First-principles data

Calculations on A-site-ordered perovskite YCr4Cu3O12 with DFT-PBEsol yield a second-order elastic constant C44 of 109.1 GPa, a maximum site-projected spin moment of 1.733 μB, a ν_VRH of 0.295, an isotropic aggregate V_P of 8.055 km s⁻¹, a transverse elastic wave velocity in the polycrystal of 4.340 km s⁻¹ and a Debye characteristic temperature from elastic data of 685.4 K.